4H-silicon carbide, (O_C + Si_C) complex, 4H polytype, charge 0, C1 symmetry, atom: the defect's O, with 2 Si as neighbours | DFT (r2SCAN) | Si-O-Si angle 143 degrees